* (112̄0) Ta₂RuNiSi₂ surface (No. 160), film thickness 6.1 Å: r2SCAN+rVV10 surface energy 2.8 J/m²
* (110) Hf₅Ru₄Co surface (No. 123), film thickness 9.1 Å: DFT (r2SCAN) surface energy 2.4 J/m²